Computed values

Compound & Space group & System & Theory & Remark & Largest on-site spin moment [Bohr magnetons] \\
\hline
AuCo$_3$N & Pm-3m, No. 221 & - & HSE & doubtful: the cells may be in different spin or electronic states, so their differences needn't come from the stated change & 1.849 \\
monoclinic GdNbO$_4$ (gadolinium niobate) & C2/c & (1 1 0)-oriented surface, 9.6 Å film & HSE & - & 6.939 \\
orthorhombic TiVO$_4$(1 0 0) surface & Pmma & 5.7 Å film & HSE & doubtful: the result may have an error that comes from the set-up or the analysis & 0.989 \\
Co$_2$Se$_3$ (cobalt(III) selenide) & - & (0001)-oriented slab, about 10 Å thick, with Mn for the outermost Co & HSE & doubtful: a label or description may not fit the structure that was computed & 3.644 \\